DFT results

formula & symmetry & system & theory & remark & surface energy [J/m²] \\
\hline
(100) Fe₃Pt surface & I4/mmm & t_film = 5.5 Å & DFT (r2SCAN) & - & 2.3 \\
(112̄0) SrAl₂As₂ surface & P6₃/mmc & t_film = 8.0 Å & r2SCAN+D3(BJ)-ATM & - & 0.9 \\
(100) Mg₅Sc₃ surface & I4/mmm & t_film = 12.6 Å & DFT (LDA) & doubtful: it includes the strain energy of another functional's geometry & 1.2 \\
(0001) Au₂Sb surface & P6₃/mmc & t_film = 8.6 Å & hybrid DFT (HSE06) & doubtful: it includes the strain energy of another functional's geometry & 1.0 \\
(100) Sr₂Pt₂Al₃ surface & C2/m & t_film = 4.9 Å & DFT (PBEsol) & - & 1.0 \\
Fe5Ga & C2/m & (100) surface, 10.4 Å film & hybrid DFT (HSE06) & doubtful: it includes the strain energy of another functional's geometry & 2.1 \\
(110) FePd₈ surface & I4/mmm & t_film = 11.6 Å & MEAM (force field) & - & 1.8 \\
(110) TiRuIrAl surface & F4̄3m & t_film = 10.7 Å & MACE-MPA-0 (machine-learned potential) & - & 2.4 \\